1. InPTe (space group C2/m): optB88-vdW (remark: without LO-TO splitting) highest-frequency Γ mode without LO–TO splitting 326 1/cm